DFT results

At the DFT (r2SCAN) level, Sr2MnUS5 (Cmc21) shows an average Bader volume of Sr of 19.1 Å3, an average Bader volume of Mn of 13.0 Å3, an average Bader volume of U of 19.5 Å3 and an average Bader volume of S of 29.9 Å3.
According to r²SCAN+rVV10, La$_{4}$SnSbN (Cmcm) has an average Bader volume of La of 25.1 Å3, an average Bader volume of Sn of 47.0 Å3, an average Bader volume of Sb of 45.1 Å3 and an average Bader volume of N of 15.3 Å3.
According to r²SCAN+rVV10, KBiCuCl5 (C2/c) has an average Bader volume of K of 22.3 Å3, an average Bader volume of Bi of 20.7 Å3, an average Bader volume of Cu of 15.0 Å3 and an average Bader volume of Cl of 33.1 Å3.
According to DFT (r2SCAN), BiCdS$_{2}$Br (C2/m) has an average Bader volume of Bi of 23.4 Å3, an average Bader volume of Cd of 17.0 Å3, an average Bader volume of S of 26.6 Å3 and an average Bader volume of Br of 33.5 Å3.
According to DFT (r2SCAN), Sc$_{3}$Rh$_{2}$In (P4/mmm) has an average Bader volume of Sc of 11.2 Å3, an average Bader volume of Rh of 24.2 Å3 and an average Bader volume of In of 29.8 Å3.
At the r²SCAN+rVV10 level, SrHgSnS$_{4}$ (Ama2) shows an average Bader volume of Sr of 19.4 Å3, an average Bader volume of Hg of 23.7 Å3, an average Bader volume of Sn of 17.2 Å3 and an average Bader volume of S of 29.7 Å3.
At the DFT (r2SCAN) level, SrSb$_{2}$B$_{4}$O$_{12}$ (C2/c) shows an average Bader volume of Sr of 19.0 Å3, an average Bader volume of Sb of 8.7 Å3, an average Bader volume of B of 1.5 Å3 and an average Bader volume of O of 14.8 Å3.
According to r²SCAN+rVV10, Cs$_{3}$GaS$_{3}$ (C2/m) has an average Bader volume of Cs of 38.7 Å3, an average Bader volume of Ga of 13.0 Å3 and an average Bader volume of S of 36.2 Å3.
At the DFT (r2SCAN) level, LaY$_{2}$Cu$_{2}$Al$_{7}$ (R$\bar{3}$m) shows an average Bader volume of La of 22.2 Å3, an average Bader volume of Y of 16.9 Å3, an average Bader volume of Cu of 20.6 Å3 and an average Bader volume of Al of 18.4 Å3.
At the r²SCAN+rVV10 level, monoclinic BaCuAsSe3 (No. 11) shows an average Bader volume of Ba of 27.0 Å3, an average Bader volume of Cu of 13.5 Å3, an average Bader volume of As of 17.2 Å3 and an average Bader volume of Se of 30.4 Å3.
At the DFT (r2SCAN) level, LaRhSi$_{2}$ (P2$_{1}$/m) shows an average Bader volume of La of 21.4 Å3, an average Bader volume of Rh of 20.3 Å3 and an average Bader volume of Si of 17.4 Å3.
According to DFT (r2SCAN), SrTi(PO4)2 (C2/c) has an average Bader volume of Sr of 17.7 Å3, an average Bader volume of Ti of 6.7 Å3, an average Bader volume of P of 2.8 Å3 and an average Bader volume of O of 15.6 Å3.
According to DFT (r2SCAN), NiCu$_{5}$Al$_{2}$ (Pbam) has an average Bader volume of Ni of 14.5 Å3, an average Bader volume of Cu of 13.4 Å3 and an average Bader volume of Al of 6.8 Å3.
At the DFT (r2SCAN) level, Rb$_{2}$NaAl$_{6}$F$_{21}$ (C2) shows an average Bader volume of Rb of 27.1 Å3, an average Bader volume of Na of 8.1 Å3, an average Bader volume of Al of 3.0 Å3 and an average Bader volume of F of 14.1 Å3.
According to DFT (r2SCAN), FeRh$_{4}$Zn$_{2}$In (P4/mmm) has an average Bader volume of Fe of 10.3 Å3, an average Bader volume of Rh of 16.7 Å3, an average Bader volume of Zn of 10.9 Å3 and an average Bader volume of In of 13.8 Å3.
According to DFT (r2SCAN), Sr$_{2}$CaGe$_{2}$N$_{2}$ (P2$_{1}$/m) has an average Bader volume of Sr of 19.6 Å3, an average Bader volume of Ca of 14.0 Å3, an average Bader volume of Ge of 29.3 Å3 and an average Bader volume of N of 18.8 Å3.
According to DFT (r2SCAN), Fr$_{2}$KAl$_{3}$F$_{12}$ (R$\bar{3}$m) has an average Bader volume of Fr of 39.1 Å3, an average Bader volume of K of 18.3 Å3, an average Bader volume of Al of 3.0 Å3 and an average Bader volume of F of 14.3 Å3.
At the r²SCAN+rVV10 level, C$_{8}$H$_{9}$IO$_{2}$ (Cmc2$_{1}$) shows an average Bader volume of C of 10.0 Å3, an average Bader volume of H of 6.6 Å3, an average Bader volume of O of 14.2 Å3 and an average Bader volume of I of 42.9 Å3.
According to r²SCAN+rVV10, Cs$_{3}$TlBr$_{4}$ (P2/c) has an average Bader volume of Cs of 40.4 Å3, an average Bader volume of Tl of 35.6 Å3 and an average Bader volume of Br of 46.2 Å3.
At the r²SCAN+rVV10 level, Cs$_{2}$Sr$_{2}$BiAs (P4mm) shows an average Bader volume of Cs of 45.8 Å3, an average Bader volume of Sr of 23.2 Å3, an average Bader volume of Bi of 68.8 Å3 and an average Bader volume of As of 58.9 Å3.
At the r²SCAN+U level, triclinic AmVSiO5 (No. 2) shows an average Bader volume of Am of 17.6 Å3, an average Bader volume of V of 7.8 Å3, an average Bader volume of Si of 2.8 Å3 and an average Bader volume of O of 13.4 Å3.
According to r²SCAN+U, BaMnF$_{4}$ (I4$_{1}$/amd) has an average Bader volume of Ba of 24.3 Å3, an average Bader volume of Mn of 15.0 Å3 and an average Bader volume of F of 18.9 Å3.
At the DFT (r2SCAN) level, LaNi$_{2}$Cu$_{10}$ (Fmmm) shows an average Bader volume of La of 19.4 Å3, an average Bader volume of Ni of 12.2 Å3 and an average Bader volume of Cu of 12.7 Å3.
At the DFT (r2SCAN) level, AgNiS$_{4}$ (P2/c) shows an average Bader volume of Ag of 18.7 Å3, an average Bader volume of Ni of 12.1 Å3 and an average Bader volume of S of 20.5 Å3.